We ran rVV10 on crystalline borazine (BNH2) (at 2 GPa) and found that its effective mass of electrons is 1.31 m₀.